Formula; Symmetry; Case; Theory; Remark; Result; measured
LiTaO3; P4/mbm; -; PBE; doubtful: it includes the strain energy of another functional's geometry; energy relative to the Pnma phase -51.45 meV per atom; -
ordered W0.5Mo0.5Te2; P-6m2; -; HSE06@PBE; -; calculated E_g (direct) 1.379 eV; -
ordered InAs0.5P0.5; P-4m2; under uniaxial strain of -2% in the [001] direction; GFN1-xTB (tight binding); -; "strain energy per atom 1.199 meV per atom; σ (uniaxial, tension positive) -0.698 GPa"; -
ordered In0.5Ga0.5S; P63mc; (0001) plane strained biaxially by +1.5%; PBE0@PBE; -; calculated E_g (direct) 2.214 eV; -
InSeBr; Pnma; -; PBE+D3(BJ); -; "theoretical density 4.874 g/cm^3; ⟨d_NN⟩ 2.698 Å; lattice parameter along the a axis 9.911 Å; cell length b 3.841 Å; c lattice constant 9.797 Å; average distance from the In site to its 5 nearest neighbors 2.711 Å"; InSeBr (CdCl2 type, R-3m): density = 5.11 g/cm³ (experimental density, not X-ray)
K5AgSe3; P-62m; on the lattice of Rb5AgSe3; LDA; -; calculated E_g (direct) 0.755 eV; -
Mn3NiCu2Al6; P2/m; pressurized to 4.5 GPa; PBE; -; "maximum distance from Cu to its first-shell neighbors 2.800 Å; volumetric change -3.212 %"; -
ordered In0.5Ga0.5N; P-4m2; -; SevenNet-l3i5 (machine-learned potential); -; "Hill-averaged shear modulus G_H 65.79 GPa; E_Hill 171.8 GPa; c11 258.4 GPa; c12 58.17 GPa; c13 123.1 GPa; c33 199.8 GPa"; -
CuGaOS; P3m1; -; PBEsol; -; density of electronic states g(E) within roughly 0.2 eV on either side of the Fermi level 0.307 states/eV per atom; -
IrRhNiAl3; P4mm; -; PET-OMat-S (machine-learned potential); -; lowest zone-center optical phonon frequency (negative if imaginary) 99.30 cm^-1; -
3R-CuRhO2; -; (0001) plane strained biaxially by -1.5%; PBEsol; -; lowest zone-center optical phonon frequency (negative if imaginary) 136.4 cm^-1; -
La2ScAlO6; Fm-3m; -; MACE-MPA-0 (machine-learned potential); -; "Hill-averaged shear modulus G_H 90.93 GPa; E_Hill 233.2 GPa; c11 327.4 GPa; c12 104.3 GPa; c44 79.29 GPa; Poisson's ratio ν_H in the Hill approximation 0.282"; -
zincblende GaAs; -; -; PBEsol; -; calculated band gap E_g 0.43 eV; band gap = 1.4 eV (cubic, 298 K)
ordered ZnS0.8Se0.2; I-4m2; (001) plane strained biaxially by -1.2%; PET-OMat-S (machine-learned potential); -; volume per atom 20.6 A^3/atom; -
ThO2; Fm-3m; -; PBEsol; -; lowest zone-center optical phonon frequency (negative if imaginary) 280.5 cm^-1; -
MnBiSbSe4; -; atomically thin sheet; WC; -; EA 4.54 eV; -
K3NaTe2O6; P-3; -; PBE; -; electron effective mass 1.20 m_0; -
VNbO4; P-4m2; using the LuNbO4 cell parameters; HSE03; -; net spin moment 0.33 μ_B/atom; -
Sn2GeS3; P-3m1; -; PBE; -; bulk modulus 57 GPa; -
CdPbSTe; R3m; -; SCAN; doubtful: it includes the strain energy of another functional's geometry; E_form -0.45 eV/atom; -
MoRuN; I-4m2; -; PET-OMat-S (machine-learned potential); -; volume per atom 11.9 A^3/atom; -
MgCdZn2O4; Amm2; +1.6% uniaxial strain along [010], other dimensions held; PET-OMat-S (machine-learned potential); -; lowest zone-center optical phonon frequency (negative if imaginary) 57.27 cm^-1; -
BaReO3; P63mc; -; MACE-MPA-0 (machine-learned potential); doubtful: it relaxed to a cell whose proportions differ from the given one's by over 8%; "Hill-averaged shear modulus G_H 17.36 GPa; E_Hill 47.45 GPa; c11 104.9 GPa; c12 47.24 GPa; c13 15.48 GPa; c33 170.0 GPa"; -
RbNbSe3; Amm2; -; SevenNet-l3i5 (machine-learned potential); -; lowest zone-center optical phonon frequency (negative if imaginary) 39.93 cm^-1; -
LaSiGeTaO8; I-4m2; +0.75% biaxial strain in the (100) plane; SCAN; -; calculated E_g (direct) 3.490 eV; -
YPbPS; P4/mmm; (001) plane strained biaxially by -1.5%; r²SCAN+rVV10; -; calculated band gap E_g 0.00 eV; -
ordered Ge0.5Si0.5CrSe3; R3; -; LDA; -; net spin moment 0.60 μ_B/atom; -
PbGe9; Cm; -; r2SCAN; doubtful: it includes the strain energy of another functional's geometry; E_form 0.09 eV/atom; -
SnC2O6; C2; -; CHGNet 0.3.0 (machine-learned potential); -; volume per atom 10.6 A^3/atom; -
ordered Sc0.5Ga0.5N; P4/mmm; -; PET-OMAD-S (machine-learned potential); -; relative energy vs. R-3m ordering 59.00 meV per atom; -
Pb2BiVO6; Amm2; -; WC; -; directionally averaged hole effective mass (harmonic mean) 0.819 m_0; -
TaFeAl10; P312; -; LDA; -; E_form -0.16 eV/atom; -